CCHCHCHC(C)CHC* + O* → CCHC(C)CHCHCC* + OH* on Ru(0001) / rev-vdW-DF2 (remark: not checked against measurements) / reaction energy for separately adsorbed reactants and products: 0.97 eV
clean molybdenum (110) surface, reaction MoO2Cl2 → MoO2Cl* + Cl* at a full inhibitor layer of acetylacetone (enol) (bound by Hacac → C5H7O2* + ½ H2; 3.3 per nm²), less one molecule per cell,, lateral cell area: 1.54 nm² / r²SCAN+rVV10 (remark: not checked against measurements) / E(adsorbed products) − E(separated reactants): -2.83 eV
ring opening of adsorbed cyclo[C(O)CCHCHCH] to CHCHCHCCO* on Cu(111) / optB88-vdW//rev-vdW-DF2 (remark: not checked against measurements) / reaction energy for separately adsorbed reactants and products: 0.59 eV
reaction Rh(cod)* → Rh* + cod* on Rh(111), cod: 1,5-cyclooctadiene / optB88-vdW//rev-vdW-DF2 (remark: this method puts whole depositions too far uphill) / reaction energy for separately adsorbed reactants and products: 1.02 eV